Calculations on Hg3Se2Te [Imm2] with DFT (PBEsol) (remark: doubtful: two programs disagree under PBEsol) yield a κ_l,avg (300 K) of 0.945 W/(m K) and an isotropic average of the lattice thermal conductivity tensor at 300 K in the absence of isotopic disorder of 0.947 W/(m K).

Calculations on ZnGa2SiN4 [Pmm2] with PET-OMat-S (machine-learned potential) yield a κ_l,avg (300 K) of 38.71 W/(m K) and an isotropic average of the lattice thermal conductivity tensor at 300 K in the absence of isotopic disorder of 41.16 W/(m K).